DFT results

Q: What does PBE give for yttrium orthoscandate in R3c (remark: doubtful)?
A: The volume per atom is 13.1 Å³/atom.

Task: estimate the PBE result for B4N3P in P-43m.
Answer: volume per atom 7.4 Å³/atom